Crystal	Symmetry	System	Method	Result
Ga$_2$Ca$_2$Se$_2$S$_3$	P-3m1	-	r²SCAN+rVV10 and r²SCAN	electron Fröhlich coupling constant 0.698; electron polaron binding energy 24 meV; polaron-renormalized electron effective mass 0.20 m₀; hole Fröhlich parameter α$_h$ 1.92; binding energy E$_{pol}$ of a hole polaron 69 meV; average energy of the polar longitudinal-optic modes 34 meV
CaBe2Ge2-type Ir$_2$LaSi$_2$	-	-	PBEsol + SOC	electrical resistivity at 300 K 43.0 μΩ cm
Hg$_3$Sr	P6$_3$/mmc	-	DFT-r2SCAN	high-energy cut-off of the phonon spectrum 14 meV
VLa$_4$OSe$_6$	P6$_3$mc	600 K	DFT-r2SCAN	lattice thermal conductivity (κ$_l$) along [100] 0.47 W/(m·K); lattice contribution to the b-axis thermal conductivity 0.47 W/(m·K); κ$_{ph}$ ∥ c 0.59 W/(m·K)
MgInGaTe4	I-4	holes	r²SCAN + SOC	peak thermoelectric power factor per relaxation time at 300 K 6.6 ×10¹⁰ W/(m K² s); peak thermoelectric power factor per relaxation time at 600 K 19 ×10¹⁰ W/(m K² s); peak thermoelectric power factor per relaxation time at 900 K 35 ×10¹⁰ W/(m K² s)
AlGaSb$_2$	I-42d	-	DFT-r2SCAN	per-axis u$_{rms}$ of Al at T = 0 K 5.4 pm; per-axis u$_{rms}$ of Al at T = 300 K 10.3 pm; per-axis u$_{rms}$ of Ga at T = 0 K 4.5 pm; per-axis u$_{rms}$ of Ga at T = 300 K 10.4 pm; per-axis u$_{rms}$ of Sb at T = 0 K 3.9 pm; per-axis u$_{rms}$ of Sb at T = 300 K 9.6 pm
MgAl2O4 spinel	Fd-3m	holes	r²SCAN + SOC	absolute Seebeck coefficient S(T = 300 K) at doping level N = 1e+18 cm⁻³ 821 μV K⁻¹; absolute Seebeck coefficient S(T = 300 K) at doping level N = 1e+19 cm⁻³ 623 μV K⁻¹; absolute Seebeck coefficient S(T = 300 K) at doping level N = 1e+20 cm⁻³ 424 μV K⁻¹; absolute Seebeck coefficient S(T = 300 K) at doping level N = 1e+21 cm⁻³ 228 μV K⁻¹
Na2Dy2B2TeO10	P21/c	at 600 K	DFT-r2SCAN	intragrain lattice thermal conductivity along a for a grain size of 100 nm 1.3 W/(m·K); single-grain lattice thermal conductivity κ$_l$ (b axis, 100 nm grain) 1.6 W/(m·K); κ$_L$ ∥ c (within one 100 nm grain) 1.9 W/(m·K)